* HfGeO4 (Cmmm): HSE06@PBE theoretical minimum direct energy gap 3.423 eV